Simulation summary

compound; symmetry; system; theory; remark; result
double perovskite Ca₂CoTeO₆(001) slab; -; a half-occupied layer of Ca₂O₂ termination above 2 O; r2SCAN+U; -; "shift of the outer O atoms toward the vacuum, relative to the slab midplane 0.06 Å; shift of the outer Ca atoms toward the vacuum, relative to the slab midplane -0.29 Å"
SnTe₀.₂₃₃As₀.₇₆₇; Fm-3m; chemically disordered alloy; r2SCAN+rVV10; The cell didn't keep the structure that is given, since the atoms of one kind of site moved 0.17 Å together and it was strained by 5%, so its values are those of a distorted form; formation enthalpy -0.10 eV per atom
GdRu₂P₂(103) slab; I4/mmm; Ru termination above P; r2SCAN meta-GGA; -; surface formation energy 1.46 J/m^2
WRu3; P-6m2; (10-11) surface, ending in Ru over Ru and Ru; r2SCAN meta-GGA; -; electron work function 4.79 eV
C; Fd-3m; P substitutional next to a Sn substitutional (P(C)–Sn(C)); HSE06 hybrid DFT; "P_C–Sn_C(-1) may not be converged; shallow levels aren't counted"; lowest charge at which the defect is stable -1 e
ordered In₀.₇₅Al₀.₂₅P; P-43m; In-site Mn (Mn(In)); r2SCAN with HSE06 band edges; -; "number of singly occupied orbitals in the +1 charge state 3; number of singly occupied orbitals in the 0 charge state 4; number of singly occupied orbitals in the -1 charge state 5"
C₆H₆Cl₂KNO₃S; P2₁/c; -; r2SCAN+rVV10; -; "E_exf per unit area 16.0 meV/Å²; exfoliation energy 13 meV per atom; IE (monolayer) 6.30 eV; monolayer electron affinity 2.65 eV"
Ba₆Fe₂₅S₂₇; P-4m2; -; r2SCAN meta-GGA; -; "minimum Fe–S interatomic distance 2.32 Å; minimum Ba–S interatomic distance 3.13 Å"